Computed values

WTa (Fd-3m) was studied in PBEsol, where its D(E) averaged from about 0.2 eV below to about 0.2 eV above E_F equals 0.698 states/eV per atom, its orientationally averaged unscreened plasma frequency equals 8.064 eV and its ⟨ρλ⟩ (orientational average) equals 6.303 10⁻¹⁶ Ω m².
hexagonal Mn2Ge (P6_3/mmc, No. 194) (biaxially strained by +0.5% in the (0001) plane) was studied in rev-vdW-DF2, where its D(E) averaged from about 0.2 eV below to about 0.2 eV above E_F equals 0.959 states/eV per atom, its near-E_F spin polarization equals -18.06 %, its largest local spin magnetic moment μ_spin equals 2.284 μB, its elastic strain energy equals 0.642 meV per atom and its mean in-plane stress σ_∥ (positive = tensile) equals 2.034 GPa.